Relaxed structures from a DFT study of these cases:
- the reaction HfI2* + F* + HI(g) → HfI3* + HF(g) at a top Hf atom (originally bonded to 6 F) on amorphous HfOF2
- the reaction HfI3* + F* → Hf vacancy + HfFI3(g) at a top Hf atom (originally bonded to 6 F) on amorphous HfOF2
- the reaction Hf* + 4 F* → Hf vacancy + HfF4(g) at a top Hf atom (originally bonded to 6 F) on amorphous HfOF2
- the reaction Hf* + 4 F* + 3 HI(g) → Hf vacancy + HfFI3(g) + 3 HF(g) at a top Hf atom (originally bonded to 6 F) on amorphous HfOF2
- the reaction HfI2* + F* + SiI4(g) → HfI3* + SiFI3(g) at a top Hf atom (originally bonded to 6 F) on amorphous HfOF2
- the reaction Hf* + 4 F* + 3 SiI4(g) → Hf vacancy + HfFI3(g) + 3 SiFI3(g) at a top Hf atom (originally bonded to 6 F) on amorphous HfOF2
- a top Hf atom (originally bonded to 6 F) carrying 2 I (the surface has 2 F fewer) on amorphous HfOF2
- a top Hf atom (originally bonded to 6 F) carrying 3 I (the surface has 3 F fewer) on amorphous HfOF2

They can include metastable forms and reference structures, such as a clean host or a free molecule. Learned potentials proposed many of the starting structures, and made any amorphous part.

A slab (F49Hf26I3O26), relaxed in r2SCAN+rVV10 with the first 36 atoms held:
104
Lattice="11.8 0 0 0 11.8 0 0 0 32.5" pbc="T T F"
F 8.302 3.018 6
F 3.425 2.494 6.614
F 1.346 1.052 7.099
F 0.21 4.776 7.08
F 6.943 0.965 7.198
F 10.165 1.207 7.404
F 5.303 10.45 7.397
O 11.278 10.572 7.471
O 2.032 9.123 7.688
Hf 8.49 2.426 7.787
F 11.496 7.227 7.981
Hf 2.991 1.745 8.289
F 5.58 5.36 8.307
F 3.144 11.524 8.331
F 10.253 3.521 8.374
Hf 11.736 0.439 8.486
Hf 0.27 9.194 8.462
Hf 3.799 9.376 8.499
O 4.122 7.472 8.623
O 7.626 3.801 8.783
Hf 11.379 5.32 8.775
F 4.939 1.356 8.904
F 7.758 10.149 8.856
Hf 6.371 11.631 8.862
F 3.465 3.66 9.016
F 1.748 5.72 8.99
F 9.46 5.774 9.131
O 8.056 1.02 9.328
O 1.35 1.747 9.431
Hf 3.831 5.732 9.371
F 10.28 8.85 9.618
Hf 7.201 5.455 9.745
O 7.505 7.398 9.68
O 0.691 10.729 9.743
O 5.174 10.18 9.813
O 10.751 1.074 10.111
F 0.115 4.132 10.29
F 2.742 9.276 10.295
Hf 8.431 8.902 10.452
F 11.461 6.674 10.631
O 5.388 5.466 10.713
F 6.282 0.168 10.893
F 9.156 10.904 10.967
Hf 8.914 1.138 11.116
F 3.426 11.631 11.144
Hf 0.327 2.266 11.224
F 3.123 6.312 11.184
F 9.787 2.923 11.316
F 7.217 2.497 11.439
F 8.011 5.118 11.566
F 4.799 8.159 11.641
Hf 1.581 10.562 11.622
O 2.148 2.941 11.72
O 7.035 9.575 11.725
Hf 5.062 10.343 11.866
F 4.694 2.516 12.118
O 0.48 9.031 12.131
O 9.218 8.222 12.206
O 0.785 0.499 12.28
Hf 4.872 6.244 12.547
Hf 11.184 7.399 12.551
F 7.789 0.659 12.837
F 10.174 0.758 12.819
O 3.2 10.007 12.937
F 5.309 0.258 13.127
O 11.623 2.985 13.081
F 6.109 4.37 13.139
O 6.733 6.829 13.095
O 10.043 5.69 13.18
Hf 6.367 2.112 13.26
O 0.733 6.076 13.337
Hf 3.053 3.02 13.359
O 3.557 4.948 13.414
Hf 7.501 8.671 13.477
F 8.07 3.188 13.78
Hf 8.074 5.351 13.823
O 5.634 9.445 13.766
O 4.024 7.286 14.104
Hf 11.653 1.092 14.183
Hf 11.351 4.58 14.298
F 1.949 1.557 14.356
F 4.762 2.468 14.529
F 11.128 8.281 14.497
F 8.201 10.306 14.542
Hf 3.783 9.213 14.633
F 1.712 4.019 14.666
Hf 2.35 6.17 14.714
F 8.513 7.316 14.696
O 0.189 11.123 14.88
O 1.948 8.157 15.032
F 6.928 1.152 15.075
F 9.691 0.728 15.279
F 9.572 4.584 15.277
F 7.047 5.206 15.42
F 11.444 2.651 15.503
F 2.528 10.428 15.726
F 0.411 5.732 15.784
Hf 0.577 9.43 15.753
Hf 8.119 11.687 16.16
F 3.095 5.693 16.394
I 5.639 10.225 16.904
I 9.735 9.69 17.359
F 1.002 9.233 17.593
I 8.04 1.461 18.325

A slab (F49Hf26I3O26), relaxed in r2SCAN+rVV10 with the first 36 atoms held:
104
Lattice="11.8 0 0 0 11.8 0 0 0 32.5" pbc="T T F"
F 8.302 3.018 6
F 3.425 2.494 6.614
F 1.346 1.052 7.099
F 0.21 4.776 7.08
F 6.943 0.965 7.198
F 10.165 1.207 7.404
F 5.303 10.45 7.397
O 11.278 10.572 7.471
O 2.032 9.123 7.688
Hf 8.49 2.426 7.787
F 11.496 7.227 7.981
Hf 2.991 1.745 8.289
F 5.58 5.36 8.307
F 3.144 11.524 8.331
F 10.253 3.521 8.374
Hf 11.736 0.439 8.486
Hf 0.27 9.194 8.462
Hf 3.799 9.376 8.499
O 4.122 7.472 8.623
O 7.626 3.801 8.783
Hf 11.379 5.32 8.775
F 4.939 1.356 8.904
F 7.758 10.149 8.856
Hf 6.371 11.631 8.862
F 3.465 3.66 9.016
F 1.748 5.72 8.99
F 9.46 5.774 9.131
O 8.056 1.02 9.328
O 1.35 1.747 9.431
Hf 3.831 5.732 9.371
F 10.28 8.85 9.618
Hf 7.201 5.455 9.745
O 7.505 7.398 9.68
O 0.691 10.729 9.743
O 5.174 10.18 9.813
O 10.751 1.074 10.111
F 0.078 4.14 10.306
F 2.738 9.272 10.291
Hf 8.424 8.894 10.477
F 11.502 6.669 10.564
O 5.391 5.482 10.718
F 6.33 0.154 10.904
F 9.155 10.905 11.005
Hf 8.914 1.125 11.136
F 3.431 11.647 11.114
Hf 0.329 2.269 11.207
F 3.136 6.361 11.17
F 7.217 2.505 11.397
F 9.812 2.894 11.373
O 2.15 2.992 11.636
F 8.012 5.13 11.564
Hf 1.584 10.547 11.621
F 4.801 8.201 11.691
O 7.045 9.566 11.773
Hf 5.081 10.394 11.867
F 4.688 2.596 12.057
O 0.476 9.009 12.109
O 0.8 0.506 12.246
O 9.225 8.172 12.186
Hf 4.882 6.279 12.549
Hf 11.183 7.354 12.476
F 7.778 0.742 12.911
F 10.187 0.749 12.899
O 3.201 10.047 12.908
F 5.296 0.354 13.096
O 11.711 2.938 13.101
F 6.103 4.404 13.127
O 10.1 5.605 13.096
O 6.739 6.857 13.126
Hf 6.345 2.197 13.222
Hf 3.023 3.087 13.292
O 0.765 6.082 13.317
O 3.532 5.005 13.385
Hf 7.506 8.687 13.556
F 8.096 3.228 13.697
Hf 8.12 5.368 13.785
O 5.654 9.568 13.797
Hf 11.764 1.047 14.171
O 4.06 7.28 14.152
F 2.025 1.584 14.32
Hf 11.392 4.566 14.28
F 11.078 8.165 14.409
F 8.59 10.274 14.359
F 4.706 2.57 14.457
F 8.648 7.248 14.609
Hf 3.809 9.237 14.582
F 1.733 4.054 14.683
Hf 2.353 6.226 14.715
O 0.621 11.046 14.745
O 1.954 8.257 15.058
F 9.619 4.588 15.25
F 10.12 0.392 15.446
F 7.102 5.181 15.39
F 11.482 2.607 15.484
Hf 0.413 9.377 15.649
F 0.4 5.785 15.758
I 6.849 1.284 16.092
F 3.511 10.39 16.083
F 10.235 9.648 16.297
F 3.059 5.725 16.402
Hf 8.728 11.017 16.353
I 6.865 8.906 16.771
F 0.852 9.527 17.478
I 9.277 11.573 18.916

A slab (F49Hf26I3O26), relaxed in r2SCAN+rVV10 with the first 36 atoms held:
104
Lattice="11.8 0 0 0 11.8 0 0 0 32.5" pbc="T T F"
F 8.302 3.018 6
F 3.425 2.494 6.614
F 1.346 1.052 7.099
F 0.21 4.776 7.08
F 6.943 0.965 7.198
F 10.165 1.207 7.404
F 5.303 10.45 7.397
O 11.278 10.572 7.471
O 2.032 9.123 7.688
Hf 8.49 2.426 7.787
F 11.496 7.227 7.981
Hf 2.991 1.745 8.289
F 5.58 5.36 8.307
F 3.144 11.524 8.331
F 10.253 3.521 8.374
Hf 11.736 0.439 8.486
Hf 0.27 9.194 8.462
Hf 3.799 9.376 8.499
O 4.122 7.472 8.623
O 7.626 3.801 8.783
Hf 11.379 5.32 8.775
F 4.939 1.356 8.904
F 7.758 10.149 8.856
Hf 6.371 11.631 8.862
F 3.465 3.66 9.016
F 1.748 5.72 8.99
F 9.46 5.774 9.131
O 8.056 1.02 9.328
O 1.35 1.747 9.431
Hf 3.831 5.732 9.371
F 10.28 8.85 9.618
Hf 7.201 5.455 9.745
O 7.505 7.398 9.68
O 0.691 10.729 9.743
O 5.174 10.18 9.813
O 10.751 1.074 10.111
F 0.078 4.14 10.306
F 2.739 9.273 10.291
Hf 8.424 8.894 10.477
F 11.502 6.67 10.565
O 5.391 5.482 10.718
F 6.33 0.154 10.904
F 9.155 10.905 11.006
Hf 8.914 1.125 11.137
F 3.431 11.647 11.114
Hf 0.33 2.269 11.207
F 3.137 6.36 11.17
F 7.216 2.505 11.397
F 9.81 2.894 11.373
O 2.151 2.99 11.636
F 8.012 5.131 11.564
Hf 1.583 10.547 11.621
F 4.802 8.202 11.691
O 7.045 9.566 11.772
Hf 5.081 10.393 11.867
F 4.688 2.597 12.058
O 0.476 9.008 12.109
O 0.799 0.505 12.246
O 9.226 8.174 12.186
Hf 4.882 6.279 12.549
Hf 11.183 7.354 12.477
F 7.777 0.742 12.911
F 10.186 0.749 12.9
O 3.201 10.046 12.908
F 5.295 0.354 13.095
O 11.711 2.938 13.101
F 6.102 4.407 13.127
O 10.099 5.605 13.097
O 6.739 6.858 13.126
Hf 6.345 2.196 13.222
Hf 3.023 3.086 13.292
O 0.764 6.081 13.317
O 3.531 5.005 13.385
Hf 7.507 8.688 13.555
F 8.095 3.229 13.698
Hf 8.12 5.368 13.786
O 5.655 9.569 13.797
Hf 11.764 1.046 14.171
O 4.06 7.28 14.151
F 2.024 1.584 14.32
Hf 11.391 4.565 14.28
F 11.078 8.165 14.41
F 8.591 10.273 14.36
F 4.706 2.57 14.458
F 8.648 7.249 14.61
Hf 3.811 9.237 14.582
F 1.733 4.054 14.684
Hf 2.353 6.225 14.714
O 0.621 11.045 14.742
O 1.953 8.255 15.056
F 9.618 4.588 15.25
F 10.121 0.391 15.448
F 7.102 5.183 15.391
F 11.482 2.607 15.483
Hf 0.415 9.376 15.648
F 0.4 5.784 15.758
I 6.851 1.285 16.092
F 3.502 10.388 16.083
F 10.236 9.647 16.298
F 3.06 5.726 16.402
Hf 8.729 11.016 16.355
I 6.863 8.906 16.771
F 0.853 9.523 17.477
I 9.274 11.569 18.919

A slab (F49Hf26I3O26), relaxed in r2SCAN+rVV10 with the first 36 atoms held:
104
Lattice="11.8 0 0 0 11.8 0 0 0 32.5" pbc="T T F"
F 8.302 3.018 6
F 3.425 2.494 6.614
F 1.346 1.052 7.099
F 0.21 4.776 7.08
F 6.943 0.965 7.198
F 10.165 1.207 7.404
F 5.303 10.45 7.397
O 11.278 10.572 7.471
O 2.032 9.123 7.688
Hf 8.49 2.426 7.787
F 11.496 7.227 7.981
Hf 2.991 1.745 8.289
F 5.58 5.36 8.307
F 3.144 11.524 8.331
F 10.253 3.521 8.374
Hf 11.736 0.439 8.486
Hf 0.27 9.194 8.462
Hf 3.799 9.376 8.499
O 4.122 7.472 8.623
O 7.626 3.801 8.783
Hf 11.379 5.32 8.775
F 4.939 1.356 8.904
F 7.758 10.149 8.856
Hf 6.371 11.631 8.862
F 3.465 3.66 9.016
F 1.748 5.72 8.99
F 9.46 5.774 9.131
O 8.056 1.02 9.328
O 1.35 1.747 9.431
Hf 3.831 5.732 9.371
F 10.28 8.85 9.618
Hf 7.201 5.455 9.745
O 7.505 7.398 9.68
O 0.691 10.729 9.743
O 5.174 10.18 9.813
O 10.751 1.074 10.111
F 0.074 4.162 10.298
F 2.79 9.307 10.316
Hf 8.44 8.891 10.44
F 11.414 6.575 10.581
O 5.392 5.455 10.716
F 6.312 0.145 10.913
F 9.164 10.895 11.007
Hf 8.941 1.116 11.13
Hf 0.342 2.304 11.172
F 3.139 6.325 11.19
F 3.427 11.587 11.235
F 7.223 2.479 11.383
F 9.838 2.887 11.413
O 2.155 3.126 11.579
F 8.016 5.114 11.562
F 4.843 8.143 11.677
O 7.057 9.549 11.734
Hf 1.537 10.492 11.721
O 0.533 8.784 11.828
Hf 5.062 10.328 11.863
F 4.661 2.504 12.022
O 0.899 0.623 12.11
O 9.222 8.144 12.175
Hf 4.868 6.212 12.543
Hf 11.209 7.309 12.482
F 7.802 0.715 12.924
F 10.229 0.701 12.876
O 3.251 9.911 12.977
F 5.335 0.274 13.145
O 11.785 2.867 13.125
F 6.082 4.34 13.096
O 10.093 5.546 13.147
O 6.731 6.782 13.124
Hf 6.327 2.143 13.181
Hf 2.988 3.052 13.246
O 3.536 4.961 13.428
O 0.751 6.029 13.371
Hf 7.537 8.59 13.452
F 8.096 3.191 13.651
O 0.592 10.685 13.702
Hf 8.122 5.299 13.792
O 5.708 9.483 13.798
Hf 0.06 0.938 14.086
O 4.031 7.257 14.129
F 2.09 1.466 14.276
Hf 11.372 4.47 14.321
F 11.219 8.378 14.309
F 4.686 2.517 14.41
F 8.603 7.215 14.649
F 1.741 3.968 14.711
Hf 2.331 6.16 14.748
Hf 3.915 9.154 14.654
F 8.456 9.983 14.66
O 1.98 8.178 15.15
F 9.589 4.506 15.28
Hf 0.706 9.687 15.34
F 9.942 0.162 15.366
F 11.383 2.483 15.429
F 7.075 5.107 15.383
F 0.396 5.65 15.801
F 2.693 10.422 15.768
F 0.518 11.709 15.927
I 6.903 1.554 16.137
F 3.07 5.689 16.435
Hf 8.517 11.111 16.428
I 6.147 9.384 17.013
I 10.554 9.112 17.383
F 8.703 11.593 18.23
